antiperovskite Co$_3$ZnN / r²SCAN+rVV10 / density of states within about 0.4 eV of the Fermi energy: 0.608 states/eV per atom / spin polarisation in the vicinity of the Fermi level: -48.81 % / maximum site-projected spin moment: 1.217 μB
Rb2AgSb (space group Cmcm) / r2SCAN / a-axis length: 11.01 angstrom / unit cell dimension b: 8.454 angstrom / unit-cell edge length c: 6.544 angstrom / mass per unit volume: 4.369 g/cm³ / mean nearest-neighbour distance: 3.214 angstrom / average nearest-neighbor distance around Rb (CN = 15): 4.049 angstrom